Simulation summary

When As in place of one Si atom 4.6 Å below the Si-terminated NiSi2(111) surface is calculated with rev-vdW-DF2, the z(As) − z(top atoms of clean surface) is -4.59 Å, the displacement Δr of As from its nominal lattice site is 0.03 Å, the As–Ni NN distance is 2.42 Å, the As–Si NN distance is 2.76 Å, the q_Bader(As) is -0.09 e and the largest atomic displacement in the host lattice is 0.08 Å.
When an O atom (bonded to 2 In and 2 Zn; 2.68 Å from the defect) at an O vacancy (charge +2; the missing O was bonded to 2 In and 1 Ga; nearest metals In at 2.3 Å, In at 2.3 Å, Ga at 2.4 Å, Zn at 2.6 Å and Zn at 3.4 Å) in amorphous indium gallium zinc oxide with an atomic ratio of In:Ga:Zn = 4:2:3 is calculated with r²SCAN (remark: such values missed their lab check; a learned potential made the glass; the sign means little, as η is near 1), the NQCC C_Q for ¹⁷O is -2.89 MHz and the quadrupole asymmetry parameter η is 1.
We ran harmonic transition-state theory on rev-vdW-DF2 on the reaction SiH3CH3* → CH3* + SiH3* on Si-terminated Mo3Si(110) (remark: this method missed its lab check on barriers) and found that its log₁₀ of the forward rate constant kf (s⁻¹) at 200 °C is 3.2, its log₁₀ of the forward rate constant kf (s⁻¹) at 300 °C is 4.8, its log₁₀ of the forward rate constant kf (s⁻¹) at 400 °C is 5.9, its log₁₀(k_−1/s⁻¹), reverse step, per site with θ = 1 for each reacting adsorbate, T = 300 °C is 5.3 and its log₁₀ of the surface reaction probability per collision from the gas phase at 300 °C is -0.2.
We ran r2SCAN+rVV10 on the etch step *Al + *NH + HCl(g) + H2O(g) → *Al-Cl + *NH-H + H2O(g) (HCl splitting its H-Cl bond over Al and NH, with H2O as the proton's relay) on F/H-terminated AlN(10-10) (one F per surface Al, one H per surface N) (0.93 nm² cell) (remark: charges from the smooth valence density) and found that its Bader charge on the reacting Al in the TS is 2.44 e, its Bader charge on the reacting N in the TS is -1.86 e, its Bader charge on the reacting Cl in the TS is -0.81 e and its Bader charge on the reacting O in the TS is -1.30 e.
When wurtzite GaN with Be on 16.7% of the cation sites and Si on 16.7% of the cation sites (stress-free, one quasi-random Ga32Be8Si8N48 cell) is calculated with GGA-PBEsol (remark: not checked against measurements), the clamped static relative permittivity perpendicular to the c axis is 10.41 and the clamped static relative permittivity along the c axis is 11.39.
When zinc blende Al0.75Sc0.25N with In on 12.5% of the cation sites (stress-free, one quasi-random Al30Sc12In6N48 cell) is calculated with HSE06 on r2SCAN+rVV10 geometries (remark: not checked against measurements), the VBM position with the wurtzite VBM as zero, anion-aligned is -0.15 eV and the conduction band minimum relative to that of the wurtzite phase, anion-aligned is -0.33 eV.
When the third transition state in the aqueous cleavage of the Si-N bond of SiH2(NH2)-NHSiH3 (a cluster model of hydrogen-rich nitride or polysilazane) by water (helped by H3PO4) (3 further explicit waters, etchant at 1 mol/L, associative path; at this point: Si-O forms) is calculated with B3LYP-D4/C-PCM, the Si–N(leaving group) distance is 1.976 Å, the magnitude of the imaginary vibrational frequency is 111 cm-1, the forming Si–O bond distance is 2.470 Å and the attack angle relative to the bond to the leaving group is 88 °.
We ran r²SCAN on the Be-H pair (Be(Ga)–H(i)) in hexagonal gallium nitride (charge 0, C3v symmetry, atom: the defect's Be, with 3 N and 1 H as neighbours) and found that its Einstein frequency along the stiffest axis (all other atoms fixed) is 660 cm-1, its Einstein-oscillator wavenumber ν̃_E for one atom vibrating along its second-stiffest axis in an otherwise rigid lattice is 653 cm-1 and its lowest vibrational wavenumber from the single-atom partial Hessian (all other atoms frozen) is 523 cm-1.
We ran HSE on near-interfacial V_O in an amorphous Al2O3/InGa3Zn2O8 bilayer, both layers amorphous (4.9 Å into the amorphous InGa3Zn2O8 from interface 1, total charge 0, reaction: the O vacancy + H2 → 2 H on its cations) (remark: one path at one site in one model; not checked against measurements) and found that its energy change from the isolated neutral site and gaseous H2 to the initial state is 0.35 eV, its TS energy referenced to the separated reactants, neutral site and gas-phase H2 is 1.24 eV and its ΔEFS vs. neutral site + H2(g) is 0.13 eV.
When the first intermediate in the aqueous cleavage of the Si-O bond of Si(OSiH3)2(OH)-OSiH3 (a cluster model of SiO2) by HF2⁻ (3 further explicit waters, etchant at 1 mol/L, associative path; at this point: adduct) is calculated with B3LYP-D4/C-PCM, the Si–O(leaving group) distance is 1.747 Å, the internuclear separation R(Si–F) of the new bond is 1.766 Å and the new bond–leaving group bond angle is 178 °.
When an O vacancy in amorphous InGaZnO4 of low density (4.75 g/cm³) is calculated with HSE06 (relaxed in HSE06) (remark: a learned potential made the glass; not checked against measurements), the inter-site standard deviation of the lowest single-step vacancy migration energy, charge +2 is 0.35 eV.
We ran scalar-relativistic Hartree-Fock on an isolated neutral Be–Au atom pair (lowest electronic state found, classical scattering by the repulsive part of the potential, by centre-of-mass energy) (remark: not checked against measurements) and found that its momentum-transfer cross section at 100 eV is 2.53 Å², its momentum-transfer cross section at 300 eV is 1.43 Å², its momentum-transfer cross section at 1000 eV is 0.658 Å² and its momentum-transfer cross section at 3000 eV is 0.290 Å².